First-principles data

MgO(100)-supported Nb_2 cluster (bare support), most favorable lying-down configuration | r2SCAN+rVV10 | shortest intracluster Nb–Nb distance: 2.13 Å | shortest adsorbate–O(surface) distance: 2.23 Å | Q_Bader of the cluster: -0.05 e | net Hirshfeld spin moment of the cluster: 0.0 μB | metal–support adhesion energy of the whole cluster, with the free cluster held in its adsorbed shape (positive if bound): 2.84 eV